Calculated properties

Q: What does DFT (r2SCAN) give for orthorhombic CoFe5 in Amm2, orthorhombic (uniaxial ε_[100] = +2.4%, ε⊥ = 0)?
A: The magnetic moment per atom is 2.43 μB/atom.

Task: estimate the vdW-DF result for rhombohedral BaIrF6 in R-3m, rhombohedral.
Answer: magnetic moment per atom 0.12 μB/atom